Simulation summary

Within r2SCAN meta-GGA, Cr2 Mo1 V8 (space group C2/m, monoclinic) is found to have an ωp of 4.77 eV, an RMS Fermi velocity of 2.99 ×10⁵ m/s, a ρ0λ product of 7.04 ×10⁻¹⁶ Ω m², a lowest plasma frequency ωp of 3.61 eV, a highest plasma frequency ωp in any direction of 6.15 eV and a ρλ product along the best axis of 4.40 ×10⁻¹⁶ Ω m².
Mg1 Si1 (space group P2₁/m, monoclinic) was studied in r2SCAN meta-GGA, where its ωp equals 3.94 eV, its RMS Fermi velocity equals 7.55 ×10⁵ m/s, its ρ0λ product equals 26.1 ×10⁻¹⁶ Ω m², its lowest plasma frequency ωp equals 3.56 eV, its highest plasma frequency ωp in any direction equals 4.15 eV and its ρλ product along the best axis equals 23.3 ×10⁻¹⁶ Ω m².
Within r²SCAN+rVV10, Ra6 S5 (space group C2/m, monoclinic) is found to have an ωp of 0.89 eV, an RMS Fermi velocity of 1.86 ×10⁵ m/s, a ρ0λ product of 128 ×10⁻¹⁶ Ω m², a lowest plasma frequency ωp of 0.82 eV, a highest plasma frequency ωp in any direction of 0.99 eV and a ρλ product along the best axis of 96.5 ×10⁻¹⁶ Ω m².
Within r²SCAN+rVV10, Ca5 Sb2 (space group C2/c, monoclinic) is found to have an ωp of 1.03 eV, an RMS Fermi velocity of 1.80 ×10⁵ m/s, a ρ0λ product of 92.6 ×10⁻¹⁶ Ω m², a lowest plasma frequency ωp of 0.99 eV, a highest plasma frequency ωp in any direction of 1.08 eV and a ρλ product along the best axis of 84.9 ×10⁻¹⁶ Ω m².
Within r2SCAN meta-GGA, Mg15 Sb1 (space group P6̄m2, hexagonal) is found to have an ωp of 4.55 eV, an RMS Fermi velocity of 7.00 ×10⁵ m/s, a ρ0λ product of 17.7 ×10⁻¹⁶ Ω m², a lowest plasma frequency ωp of 4.39 eV, a highest plasma frequency ωp in any direction of 4.85 eV and a ρλ product along the best axis of 15.7 ×10⁻¹⁶ Ω m².
Ba2 Mg1 O6 Pt1 (space group Fm3̄m, cubic) was studied in r2SCAN meta-GGA, where its ωp equals 1.15 eV, its RMS Fermi velocity equals 1.78 ×10⁵ m/s, its ρ0λ product equals 74.5 ×10⁻¹⁶ Ω m² and its charge-current spin polarization Pj equals -100 %.
Within r2SCAN meta-GGA, Pd5 Sb2 Se2 (space group C2/m, monoclinic) is found to have an ωp of 3.45 eV, an RMS Fermi velocity of 4.69 ×10⁵ m/s, a ρ0λ product of 20.3 ×10⁻¹⁶ Ω m², a lowest plasma frequency ωp of 2.84 eV, a highest plasma frequency ωp in any direction of 3.78 eV and a ρλ product along the best axis of 16.8 ×10⁻¹⁶ Ω m².
Within r2SCAN meta-GGA, Ba1 O2 Pd1 (space group P4/mmm, tetragonal) is found to have an ωp of 2.89 eV, an RMS Fermi velocity of 3.74 ×10⁵ m/s, a ρ0λ product of 29.7 ×10⁻¹⁶ Ω m², a lowest plasma frequency ωp of 1.03 eV, a highest plasma frequency ωp in any direction of 3.47 eV and a ρλ product along the best axis of 22.4 ×10⁻¹⁶ Ω m².
Within r2SCAN meta-GGA, Ga2 Pt3 S2 (space group R3̄m, rhombohedral) is found to have an ωp of 2.89 eV, an RMS Fermi velocity of 4.21 ×10⁵ m/s, a ρ0λ product of 27.0 ×10⁻¹⁶ Ω m², a lowest plasma frequency ωp of 2.85 eV, a highest plasma frequency ωp in any direction of 2.91 eV and a ρλ product along the best axis of 25.3 ×10⁻¹⁶ Ω m².
Within r2SCAN meta-GGA, Mg5 Ni2 Sr1 (space group Immm, orthorhombic) is found to have an ωp of 4.87 eV, an RMS Fermi velocity of 5.62 ×10⁵ m/s, a ρ0λ product of 12.8 ×10⁻¹⁶ Ω m², a lowest plasma frequency ωp of 4.61 eV, a highest plasma frequency ωp in any direction of 5.09 eV and a ρλ product along the best axis of 11.9 ×10⁻¹⁶ Ω m².
Fe2 Si4 Zr3 (space group C2/m, monoclinic) was studied in r2SCAN meta-GGA, where its ωp equals 2.02 eV, its RMS Fermi velocity equals 2.37 ×10⁵ m/s, its ρ0λ product equals 30.8 ×10⁻¹⁶ Ω m², its lowest plasma frequency ωp equals 1.81 eV, its highest plasma frequency ωp in any direction equals 2.19 eV and its ρλ product along the best axis equals 27.7 ×10⁻¹⁶ Ω m².
Within r2SCAN meta-GGA, Ni5 Ru1 V2 (space group Pbam, orthorhombic) is found to have an ωp of 2.45 eV, an RMS Fermi velocity of 2.70 ×10⁵ m/s, a ρ0λ product of 27.9 ×10⁻¹⁶ Ω m², a lowest plasma frequency ωp of 2.32 eV, a highest plasma frequency ωp in any direction of 2.53 eV and a ρλ product along the best axis of 27.1 ×10⁻¹⁶ Ω m².